Calculated properties

hafnon (hafnium(IV) silicate), N$_\text{O}$–H$_\text{i}$ center; HSE06 (remark: N_O–H_i(+6) may not be converged; the host may rearrange around N_O–H_i(+6); shallow levels aren't counted); highest stable q: 6 e
calcium chromate(VI) (space group I4$_{1}$/amd, no. 141), point defect F$_\text{O}$; r2SCAN with HSE06 band edges; unpaired electron count at charge +1: 0.00; unpaired electron count at charge 0: 1
Cu2SO4 (space group Fddd), (111) surface, ending in Cu over O, from the bulk band edges; r2SCAN+rVV10; E$_{vac}$ − E$_{CBM}$: 3.57 eV
monoclinic HfO2 (space group P21/c), S on O's site next to W on Hf's site; HSE06 (remark: some electrons of S_O–W_Hf(-4) may be the host's own; a level of S_O–W_Hf may be missing; shallow levels aren't counted); minimum stable charge: -4 e
W$_{2}$As$_{3}$ (space group C2/m, no. 12), (001) slab, WAs termination above As; r2SCAN; surface energy σ: 1.54 J/m²
BaCaFe$_{4}$O$_{8}$ (space group P$\bar{3}$1m, no. 162), (0001) slab, half a plane of BaO$_{2}$ termination above 2 Fe; r2SCAN+U; filled surface-state level above E$_{v}$: 1.02 eV; E$_{CBM}$ − E$_{SS}$ (lowest unoccupied surface state): 1.28 eV; direction-averaged surface stress (tensile positive): 1.0 N/m
Sr$_{2}$GaNbO$_{6}$ (space group I4/m, no. 87), (100) slab, half a plane of O termination above half a plane of O and Sr$_{2}$GaNbO$_{2}$, from the bulk band edges; r2SCAN; ionization energy: 6.88 eV
ScAlN$_{2}$ (space group Pmc2$_{1}$, no. 26), point defect Al$_\text{i}$; HSE06 (remark: further charges may be stable); (3+/2+) defect level above the top of the valence band: 3.04 eV; (3+/2+) defect level below the bottom of the conduction band: 1.18 eV; (2+/+) defect level above the top of the valence band: 3.41 eV; (2+/+) defect level below the bottom of the conduction band: 0.81 eV; (+/0) defect level above the top of the valence band: 4.18 eV; (+/0) defect level below the bottom of the conduction band: 0.04 eV
Na6CdCl8 (space group Fm-3m), Mg on Na's site, in the growth that favours it most; r2SCAN with HSE06 band edges (remark: further charges may be stable); formation energy (charge +1, Fermi level at VBM): -2.94 eV; formation energy (charge 0, Fermi level at VBM): 1.08 eV; formation energy (charge -1, Fermi level at VBM): 6.71 eV
Zr$_{2}$Te (space group Pnma, no. 62), (100) slab, Te termination above Zr and Zr; r2SCAN; outward relaxation of surface Te atoms relative to the slab center: 0.04 Å
ThNI (space group P4/nmm), I vacancy; r2SCAN+rVV10 with HSE06 band edges (remark: further charges may be stable); (+/0) defect level above the top of the valence band: 2.73 eV; (+/0) defect level below the bottom of the conduction band: 0.99 eV; (0/−) defect level above the top of the valence band: 3.44 eV; (0/−) defect level below the bottom of the conduction band: 0.28 eV
RbZn2(HPO4)(PO4) (space group P-1), N on O's site, site 2i at 0.43 0.7 0.55; HSE06; (+/0) defect level above the top of the valence band: 0.40 eV; (+/0) defect level below the bottom of the conduction band: 5.56 eV; (0/−) defect level above the top of the valence band: 2.99 eV; (0/−) defect level below the bottom of the conduction band: 2.97 eV
Cu$_{2}$HfTe$_{3}$ (space group C2/m, no. 12), point defect N$_\text{Te}$, most favourable growth environment for this defect, position 4i, (x, y, z) = (0.08, 0, 0.82); r2SCAN with HSE06 band edges; E$_{form}$ (E$_{F}$ at midgap): 1.29 eV
Rb4Mg3H10 (space group Cmce), Zn on Mg's site, site 4a at 0 0 0, in equilibrium with the phases into which the crystal would decompose; r2SCAN with HSE06 band edges; E$_{form}$ (E$_{F}$ at midgap): 1.27 eV
Ta$_{5}$Te$_{2}$ (space group I4/mmm, no. 139); r2SCAN+rVV10; lattice strain on going from bulk to free-standing monolayer: 0.3 %; interlayer spacing in the crystal: 12.54 Å; shortest interatomic distance between layers: 4.08 Å
C$_{2}$H$_{2}$AgClN$_{2}$S$_{2}$ (space group P2$_{1}$2$_{1}$2$_{1}$, no. 19), (001) slab, S termination above Ag, from the bulk band edges; HSE06; ionization energy: 6.53 eV
wurtzite AlAs (space group P63mc), V on Al's site; HSE06; (0/−) defect level above the top of the valence band: 1.54 eV; (0/−) defect level below the bottom of the conduction band: 0.86 eV
monoclinic zirconium(IV) oxide, sulfur hopping between interstitial positions, q = +2; HSE06 (remark: In earlier runs, with structures that HSE06 relaxed itself, its barrier was 2.32 eV, so r2SCAN's may not suit this or the later methods; this method missed its lab check); migration energy within the (1 0 0) plane: 2.17 eV
Sc$_{2}$Pd$_{2}$In (space group P4/mbm, no. 127), (100) slab, In termination above Pd and, on the other side, Pd termination above Sc; r2SCAN; average surface energy: 1.47 J/m²; average isotropic surface stress (positive = tensile): 1.3 N/m
Cu$_{2}$Zn$_{0.25}$Fe$_{0.75}$SiS$_{4}$ (space group Pmn2$_{1}$, no. 31), random alloy; HSE06; calculated electronic band gap: 2.46 eV
BaPd5 (space group P6/mmm), (0001) surface, ending in BaPd2 over 3 Pd and, on the other side, ending in 3 Pd over BaPd2; r2SCAN; average surface energy: 1.40 J/m²; average isotropic surface stress (positive = tensile): 1.3 N/m
TaRuAs (space group F-43m), Ru vacancy, in the growth that favours it most; r2SCAN with HSE06 band edges; E$_{form}$ (E$_{F}$ at midgap): 2.19 eV
La$_{2}$Ta$_{3}$O$_{8}$S$_{2}$ (space group Pnnm, no. 58), point defect V$_\text{Ta}$, atomic position 4e: 0, 0, 0.29; r2SCAN with HSE06 band edges (remark: Its formation energy is below zero at every Fermi level, so either the crystal takes up this defect in bulk, or a competing phase that would limit it isn't listed); zero-phonon line energy E$_{ZPL}$ for capture of an electron by the defect with charge +1: 1.15 eV; relaxation energy for electron capture in charge state +1: 0.35 eV; ⟨ħω⟩ (e⁻ capture, initial q = +1): 30 meV; Huang–Rhys factor (lower bound) for electron capture in the +1 charge state: 11.7; classical barrier height E$_{b}$ for radiationless electron capture at defect charge +1: 0.45 eV; E$_{em}$ (radiative e⁻ capture, initial charge +1): 0.80 eV
BaGe2O5 (space group Cmce), Cl on O's site, site 8e at 0.25 0.25 0.25; HSE06; (+/0) defect level above the top of the valence band: 3.88 eV; (+/0) defect level below the bottom of the conduction band: 0.02 eV
SiS2-type beryllium dibromide, (110) slab, Br termination above Br and 2 Be; r2SCAN+rVV10; direction-averaged surface stress (tensile positive): 0.0 N/m
zinc monoxide (space group P6$_{3}$mc, no. 186), (11$\bar{2}$0) slab, ZnO termination above ZnO, from the bulk band edges; r2SCAN; ionization energy: 6.12 eV [observed: ZnO (zincite, P63mc): ionisation energy 7.8 eV (film, nanostructure, nanocrystalline coating, surface not cleaned in vacuum, XPS valence band edge)]
α-Al2O3 (space group R-3c), C on Al's site next to Hf on Al's site; HSE06 (remark: C_Al–Hf_Al(0) has rearranged away from the named sites); E$_{b}$ for (C$_\text{Al}$–Hf$_\text{Al}$)$^{0}$ from C$_\text{Al}^{-}$ + Hf$_\text{Al}^{+}$ (energy released on pairing): 1.98 eV
VMo$_{2}$O$_{6}$ (space group P4$_{2}$/mnm, no. 136); r2SCAN+U; formation enthalpy: -2.18 eV per atom
HfZr3O8 (space group I-42m), Nb on Hf's site; HSE06; zero-phonon line energy E$_{ZPL}$ for capture of a hole by the defect with charge 0: 3.93 eV; relaxation energy for hole capture in charge state 0: 1.04 eV; mean energy of the phonons coupled to hole capture by a centre of charge 0: 74 meV; Huang–Rhys factor S (lower bound, hole capture, q = 0): 14.1; classical hole capture barrier (q = 0): 1.99 eV; emission peak energy for radiative hole capture in charge state 0: 2.88 eV
cadmium(II) telluride, Cl$_\text{Te}$–V$_\text{Te}$ center; HSE06 (remark: the host may rearrange around Cl_Te–v_Te(-1)); E$_{b}$ for (Cl$_\text{Te}$–V$_\text{Te}$)$^{-}$ from Cl$_\text{Te}^{+}$ + V$_\text{Te}^{0}$ + 2 e⁻ (energy released on pairing): 0.50 eV
CaPtGa$_{2}$ (space group Cmcm, no. 63), (001) slab, Ga termination above CaPt; r2SCAN; outward relaxation of surface Ga atoms relative to the slab center: -0.08 Å
Zr5GaSn3 (space group P63/mcm), Ga and Sn on each other's sites, charge: 0; r2SCAN; defect formation energy E$_{form}$ of a closely spaced antisite pair: 1.13 eV